Computed values

neutral C atom interacting with a neutral Ba atom in vacuum, lowest electronic state found, spin-unrestricted
functional: scalar-relativistic r2SCAN
net number of unpaired spins (1 Å apart): 0.00
net number of unpaired spins (1.1 Å apart): 0.00
net number of unpaired spins (1.2 Å apart): 0.00
net number of unpaired spins (1.3 Å apart): 0.00
net number of unpaired spins (1.4 Å apart): 0.00
net number of unpaired spins (1.5 Å apart): 0.00